HSE06 + spin-orbit coupling gives p-type transport in Mg2S3Zn (space group Cc) a thermoelectric power at 600 K and a carrier density of 1e+18 cm⁻³ of 743 μV K⁻¹, a thermoelectric power at 600 K and a carrier density of 1e+19 cm⁻³ of 544 μV K⁻¹, a thermoelectric power at 600 K and a carrier density of 1e+20 cm⁻³ of 348 μV K⁻¹ and a thermoelectric power at 600 K and a carrier density of 1e+21 cm⁻³ of 164 μV K⁻¹.

r2SCAN + spin-orbit coupling predicts that gold monosulfide (AuS) (space group C2/m) (remark: The undoped crystal's own electrons and holes change the coefficient by 10 μV/K or more up to 10¹⁸ per cm³ at 600 K and up to 10¹⁹ at 900 K, and the second set's often at heavier doping and lower temperature too. Those values, of which some even have their sign reversed, hang on the gap, and on giving electrons and holes the same relaxation time. r2SCAN usually makes a gap too narrow. HSE06 gives these bands a gap of 1.00 eV) has a S (undoped, highest-σ direction, 300 K) of -400 μV K⁻¹, a S (undoped, highest-σ direction, 600 K) of -236 μV K⁻¹, a S (undoped, highest-σ direction, 900 K) of -179 μV K⁻¹, a 300 K undoped thermopower along the axis of second-highest σ of -624 μV K⁻¹, a 600 K undoped thermopower along the axis of second-highest σ of -343 μV K⁻¹ and a 900 K undoped thermopower along the axis of second-highest σ of -230 μV K⁻¹.

DFT (r2SCAN) predicts that lithium hexafluorosilicate (Li2SiF6) (space group P321) (remark: signs depend on the cell's orientation) has a r11^el of 0.01 pm/V and a r41^el of 0.00 pm/V.

DFT (r2SCAN) gives Rh6Sn5B2 (space group P-62m) a λ of 0.20, a percentage of the electron-phonon coupling constant λ from the three lowest branches of 13 %, a Tc of 0.00 K, a Tc^aniso of 0.00 K, a Sommerfeld constant γ including the electron-phonon factor (1 + λ) of 9.3 mJ/(K² mol of formula units) and a sum of the spin-up and spin-down DOS at the Fermi energy of 0.25 per eV per atom.

r2SCAN + spin-orbit coupling gives AgCaFSe (space group P4/nmm) a conductivity-to-relaxation-time ratio (undoped, a direction, 900 K) of 0.00088 ×10¹⁸ per Ω m s and an intrinsic c-axis conductivity per unit relaxation time (σc/τ) at T = 900 K of 0.00043 ×10¹⁸ per Ω m s.

DFT (r2SCAN) predicts that Zn2Sn2AsP3 (space group C2) has a maximum thickness-shear electromechanical coupling coefficient k² of 0.0 %, a highest e31,f under substrate clamping of 0.08 C/m2 and a maximum energy harvesting figure of merit of 0.1 GPa.

r2SCAN + spin-orbit coupling predicts that p-type transport in PS2ScSe2 (space group P-1) has a thermoelectric power at 600 K and a carrier density of 1e+18 cm⁻³ of 733 μV K⁻¹, a thermoelectric power at 600 K and a carrier density of 1e+19 cm⁻³ of 535 μV K⁻¹, a thermoelectric power at 600 K and a carrier density of 1e+20 cm⁻³ of 338 μV K⁻¹ and a thermoelectric power at 600 K and a carrier density of 1e+21 cm⁻³ of 148 μV K⁻¹.

r2SCAN + spin-orbit coupling predicts that electrons in Ag2PbGeS4 (space group Ama2) (remark: The undoped crystal's own electrons and holes change the coefficient by 10 μV/K or more up to 10¹⁸ per cm³ at 900 K, and the second set's often at heavier doping and lower temperature too. Those values hang on the gap, and on giving electrons and holes the same relaxation time. r2SCAN usually makes a gap too narrow. HSE06 gives these bands a gap of 1.84 eV) has a thermoelectric power at 300 K and a carrier density of 1e+18 cm⁻³ of -554 μV K⁻¹, a thermoelectric power at 300 K and a carrier density of 1e+19 cm⁻³ of -359 μV K⁻¹, a thermoelectric power at 300 K and a carrier density of 1e+20 cm⁻³ of -186 μV K⁻¹ and a thermoelectric power at 300 K and a carrier density of 1e+21 cm⁻³ of -56 μV K⁻¹.

HSE06 + spin-orbit coupling gives p-type transport in Bi2OS2 (space group P4/nmm) a thermoelectric power at 300 K and a carrier density of 1e+18 cm⁻³ of 495 μV K⁻¹, a thermoelectric power at 300 K and a carrier density of 1e+19 cm⁻³ of 297 μV K⁻¹, a thermoelectric power at 300 K and a carrier density of 1e+20 cm⁻³ of 101 μV K⁻¹ and a thermoelectric power at 300 K and a carrier density of 1e+21 cm⁻³ of 12 μV K⁻¹.

HSE06 + spin-orbit coupling gives negative charge carriers (e⁻) in niobium iron antimonide half-Heusler a thermoelectric power at 300 K and a carrier density of 1e+18 cm⁻³ of -454 μV K⁻¹, a thermoelectric power at 300 K and a carrier density of 1e+19 cm⁻³ of -261 μV K⁻¹, a thermoelectric power at 300 K and a carrier density of 1e+20 cm⁻³ of -99 μV K⁻¹ and a thermoelectric power at 300 K and a carrier density of 1e+21 cm⁻³ of -20 μV K⁻¹.

r2SCAN + spin-orbit coupling predicts that negative charge carriers (e⁻) in defect chalcopyrite zinc thiogallate (space group I-4) has a thermoelectric power at 300 K and a carrier density of 1e+18 cm⁻³ of -316 μV K⁻¹, a thermoelectric power at 300 K and a carrier density of 1e+19 cm⁻³ of -138 μV K⁻¹ and a thermoelectric power at 300 K and a carrier density of 1e+20 cm⁻³ of -38 μV K⁻¹.

HSE06 + spin-orbit coupling predicts that electrons in AlPS4 (space group P222) has a thermoelectric power at 300 K and a carrier density of 1e+18 cm⁻³ of -665 μV K⁻¹, a thermoelectric power at 300 K and a carrier density of 1e+19 cm⁻³ of -467 μV K⁻¹, a thermoelectric power at 300 K and a carrier density of 1e+20 cm⁻³ of -273 μV K⁻¹ and a thermoelectric power at 300 K and a carrier density of 1e+21 cm⁻³ of -94 μV K⁻¹.

r2SCAN + spin-orbit coupling gives negative charge carriers (e⁻) in LuAP (LuAlO3) (space group I4/mcm) a thermoelectric power at 900 K and a carrier density of 1e+18 cm⁻³ of -594 μV K⁻¹, a thermoelectric power at 900 K and a carrier density of 1e+19 cm⁻³ of -396 μV K⁻¹, a thermoelectric power at 900 K and a carrier density of 1e+20 cm⁻³ of -206 μV K⁻¹ and a thermoelectric power at 900 K and a carrier density of 1e+21 cm⁻³ of -64 μV K⁻¹.

HSE06 + spin-orbit coupling predicts that Pt2SSe (space group P-4m2) has a S_undoped(900 K) with DOS scattering of -500 μV K⁻¹.

r2SCAN+rVV10 predicts that BiSSbTe2 (space group R3m) has a NN Sb–S separation of 2.94 Å, a NN Sb–Te separation of 2.97 Å, a NN Bi–S separation of 2.99 Å and a NN Bi–Te separation of 3.02 Å.

DFT (r2SCAN) gives In4O9Sc2 (space group P-3c1) an electronic part of the relative permittivity (εel) of 4.33, an ionic dielectric constant of 9.83, a refractive index (RI) of 2.08, a birefringence Δn of 0.062, a reflectance in the transparent region below the gap of 0.123 and an electronic polarizability volume of 23.4 Å³ per formula unit.